Simulation summary

Within LDA, Te-site Br in tetragonal Ag2ZnGeTe4 in I-42m, #121 (1 out of 16) is found to have a D(E) averaged from about 0.4 eV below to about 0.4 eV above EF of 0.315 states/eV per atom.
Within PBEsol, Al2InB3P3Sb3 in P31m is found to have a me* of 0.27 m₀.
Within r2SCAN, a neutral Cu-on-Ga antisite defect in tetragonal CaPtCuGa2 in I-4m2, #119 (25-atom simulation cell) is found to have a mean radial displacement of the defect's first coordination shell (positive outward) of -0.078 Å and a maximum change in position of a host atom of 0.147 Å.
orthorhombic HfZrAs2S2(100) in Imm2, #44 (film 5.3 angstroms in thickness) was studied in r2SCAN (remark: doubtful), where its D(E) averaged from about 0.2 eV below to about 0.2 eV above EF equals 0.394 states/eV per atom.
Within r2SCAN, a neutral Pd vacancy (site 3 of 3) in La2Pd4CuGa3 in P-4m2 (30-atom cell) is found to have a D(E) averaged from about 0.4 eV below to about 0.4 eV above EF of 0.616 states/eV per atom.
Within PBEsol, a neutral Ir vacancy (site 2 of 3) in MoIr2Co in Amm2 (32-atom cell) is found to have a mean radial displacement of the defect's first coordination shell (positive outward) of -0.029 Å and a maximum change in position of a host atom of 0.077 Å.
CdCoO2 in P4/mmm was studied in WC, where its D(E) averaged from about 0.4 eV below to about 0.4 eV above EF equals 0.861 states/eV per atom, its spin polarisation of the electronic states near the Fermi level equals -83.84 % and its maximum local spin moment equals 2.567 μB.
hexagonal Ti2SnN in P63/mmc, #194 was studied in HSE06, where its D(E) averaged from about 0.4 eV below to about 0.4 eV above EF equals 0.478 states/eV per atom.
Au8Al in I4/mmm was studied in PBEsol, where its bulk modulus K equals 170 GPa.
CsRbK2Ca4Sb4 in I4mm was studied in PET-OMat-S (machine-learned potential), where its VRH shear modulus G equals 8.60 GPa, its VRH Young's modulus equals 22.25 GPa, its largest normal-mode wavenumber at the simulation cell's Brillouin-zone center equals 218.0 cm-1, its alloy formation enthalpy from the P4mm parent compounds RbKCa2Sb2 and CsKCa2Sb2 equals 0.400 meV/atom, its Poisson's ratio from the Hill-averaged bulk and shear moduli equals 0.294 and its longitudinal wave velocity of the polycrystalline aggregate equals 3.052 km s⁻¹.
Ga-site Ge (site 1 of 2) in trigonal GaAlB2N4 in P3m1, #156 (doped with 25% germanium) was studied in r2SCAN, where its a-axis lattice constant equals 2.849 Å, its unit-cell parameter c equals 19.11 Å, its avg. dopant–NN distance (4 neighbors) equals 1.968 Å and its per-atom volume change ΔV/V0 equals 0.189 %.
orthorhombic In4GeS3 in Pmmn, #59 was studied in optPBE-vdW, where its D(E) averaged from about 0.4 eV below to about 0.4 eV above EF equals 0.252 states/eV per atom.
Neutral O in an interstitial position in trigonal Ca3STe2 in P-3m1, #164 (24-atom simulation cell, with respect to the elemental phases) was studied in PBEsol, where its E_f equals -1.35 eV.
tetragonal La2ScAg(110) in P4mm, #99 (film 15.1 angstroms in thickness) was studied in PET-OMAD-S (machine-learned potential), where its surface energy equals 0.73 J m-2.
Within r2SCAN+rVV10, a neutral Sn self-interstitial in monoclinic TiSnPt2Se8 in C2/m, #12 (24-atom simulation cell, with respect to the elemental phases) is found to have an E_f of 0.80 eV.
A neutral Ge-on-Sn antisite defect (next to 2 Ge and 2 Sn) in orthorhombic ordered Sn0.375Si0.125Ge0.5 in Amm2, #38 (32-atom simulation cell) was studied in r2SCAN+D3(BJ), where its D(E) averaged from about 0.4 eV below to about 0.4 eV above EF equals 0.063 states/eV per atom.